DFT results

## Ca2 Cs4 S1 Te3 [#8]
PET-OMat-S (machine-learned potential) results
heat of formation: -1.3 eV/atom

## Au1 Ca2 Ga3 [#8]
PET-OMat-S (machine-learned potential) results
heat of formation: -0.6 eV/atom